- Re2PrB2 (Fddd, no. 70): DFT-r2SCAN (remark: 4f levels left out) calculated band gap 0.00 eV
- B2 YCd (Pm-3m): DFT-r2SCAN density 6.40 g/cm^3, formation energy with respect to competing phases -63 meV atom⁻¹, cohesive energy per atom 2.99 eV atom⁻¹, electronic density of states at the Fermi level N(EF) 0.82 per eV per atom
- Ni2NbScP16 (P312, no. 149): r²SCAN, from the optical spectrum ωp,intra 1.60 eV
- PaSi3 (Fm-3m, no. 225), treated as non-magnetic: DFT-r2SCAN volume 17.5 Å³ per atom
- PdNa2H6 (Fm-3m, no. 225), temperature: 300, doping: 20: a constant relaxation time in r²SCAN with spin-orbit coupling CRTA Seebeck coefficient α at an n-type carrier density of 10²⁰ cm⁻³ and 300 K -115 μV K⁻¹, S (p-type, 10²⁰ cm⁻³, 300 K, constant τ) 370 μV K⁻¹
- Zn2AuNa (Fm-3m, no. 225): DFT-r2SCAN minimum plasma energy over polarizations 8.14 eV, total solar absorptance of a smooth, flat surface 20 %, LSPR quality factor −ε′/ε″ (λ = 633 nm) 1.14, spectral reflectance at 633 nm 74 %, visible light transmittance of a film 10 nm thick 26 %
- TmNiPdSn (F-43m): a learned potential, Reuss's bound at 300 K, on a structure that the potential relaxed and DFT didn't MLFF Reuss bound on the bulk modulus at T = 300 K 117.1 GPa
- BeTiSi (P63/mmc, no. 194): DFT-PBEsol e-ph-limited resistivity at 300 K, minimised over current direction 9.82 micro-ohm cm, ratio of the largest to the smallest principal resistivity 1.54, ρph(77 K) from Ziman's resistivity formula 1.02 micro-ohm cm, phonon-limited temperature coefficient of resistivity α (300 K) 0.432 % per K, Drude relaxation time at 300 K 32.3 fs, DFT-PBEsol intraband plasma frequency 3.44 eV